We ran transition-state theory on r2SCAN+rVV10 on the reaction Hf(NMe2)4 → Hf(NMe2)4* (between the inhibitors; Hf(NMe2)4 = tetrakis(dimethylamido)hafnium) at a full inhibitor layer of 1,2,4-triazole (bound by triazole → C2H3N3*; 3.8 per nm²), less one molecule per cell, on bare Ru(0001) slab (supercell area 1.57 nm², p_gas = 10 Pa) (remark: not checked against measurements; from a constrained structure, not a true saddle; the inhibitors move aside, over an unknown barrier; the top may be a constrained point on the way into the layer; with estimated vibrations) and found that its base-10 logarithm of the Arrhenius A factor for reaction from the adsorbed precursor state in s⁻¹ at 250 °C is 12.1 and its decadic logarithm of the rate coefficient in s⁻¹ for reaction out of the adsorbed state at 250 °C is 10.5. When C2H6 adsorbed on the clean MgO(100) surface (molecular adsorption, coverage 0.71 nm⁻²) is calculated with r2SCAN+rVV10, the adsorption energy E_ads (negative = exothermic) is -0.25 eV. We ran ωB97M-V//ωB97X-D3(BJ) on gaseous HfCl2Br2 (name: dibromodichlorohafnium) (remark: not checked against measurements) and found that its VIE is 11.05 eV, its adiabatic ionization potential is 10.55 eV, its electron affinity at the fixed neutral geometry is 0.80 eV, its AEA is 1.28 eV and its vertical detachment energy of the anion is 2.30 eV. We ran PBE0-D3(BJ)//ωB97X-D3(BJ) on the gas-phase dissociative ionization e⁻ + SiF(NHMe) → SiF⁺ + NHMe + 2 e⁻ (remark: not checked against measurements) and found that its thermochemical reaction threshold ΔE(0 K) is 11.78 eV. When CF3C(O)2CHCO adsorbed on Cu(111) is calculated with rev-vdW-DF2, the q_ads (Bader) is -1.21 e, the ΔWF on adsorption, 1.41 nm² per adsorbate is 0.25 eV and the highest harmonic vibrational frequency of the adsorbate is 3118 1/cm. When Si-O bond breaking by HF(aq) in SiO2 modeled as a Si(OH)F2-OSi(OH)3 cluster (explicit solvation by 3 further H2O, 1 mol dm⁻³ etchant, by an associative mechanism) is calculated with r2SCAN-D4/SMD//B3LYP-D4 (remark: this method missed its lab check), the ΔG‡(25 °C, largest rise from reactants or any earlier minimum) is 26.1 kJ mol⁻¹ and the per-bond log10 TST rate (rate in s⁻¹) for 1 M etchant at T = 25 °C is 8.2. When the reaction Si-N + H2O → Si-OH + H-N of one molecule with one Si-N bond in amorphous Si2N2O (at one 1.75 Å bond picked as typical, with the attacked Si bonded to 4 N, and the leaving N to 3 Si at angles of 90° and 151° to the bond) is calculated with PBE0-D3(BJ) on r2SCAN+rVV10 geometries (remark: barely checked against measurements; a learned potential made the glass; other bonds change too; probably about 0.2 eV too low, to judge by coupled cluster on molecules; includes the molecule's move from another atom, where it may react more easily), the E_act with respect to the molecule's most favorable state next to the bond is 2.25 eV. We ran r2SCAN+rVV10 on (0001)-oriented wurtzite Al0.67Sc0.33N between shorted (110)-oriented niobium electrodes (8 cation planes thick, ordered alloy with zigzag chains of the rarer cation, bcc Nb strained to fit the film, abrupt single-domain model, planes counted from the interface that the polarization points away from) (remark: not checked against measurements; the electrode is strained by up to 5.1%) and found that its out-of-plane polar cation–anion displacement in cation layer 7 is 0.50 Å and its out-of-plane polar cation–anion displacement in cation layer 8 is 0.50 Å. When a Sb atom occupying a Zn lattice site (SbZn) in wurtzite ZnO is calculated with HSE06 (remark: a charge may not be stable), the emission FWHM at room temperature for electron capture in charge state +3 is 0.51 eV. We ran ωB97X-V on the transition state of the gas-phase reaction MoOCl4 + B(OH)(OSiH3)2 → Mo(OB(OSiH3)2)(OH)Cl4 (singlet path; second reactant: a molecular model of boron's hydroxyl; surface modeled: silica) and found that its absolute value of the imaginary frequency is 1323 1/cm and its Hirshfeld charge of the first reactant fragment is 0.07 e. When dissociative electron attachment to gas-phase Sn(CF3) giving CF3⁻ and Sn is calculated with r2SCAN-D4//ωB97X-D3(BJ) (remark: not checked against measurements; an atom's spin-orbit lowering may be too small), the thermochemical reaction threshold ΔE(0 K) is 0.66 eV. When HfF4/diamond(100)-(2×1) with one H on every dimer atom (molecular adsorption, coverage 0.99 nm⁻²) is calculated with HSE06-D3//r2SCAN+rVV10 (remark: not checked against measurements), the adsorption energy E_ads (negative = exothermic) is -0.36 eV.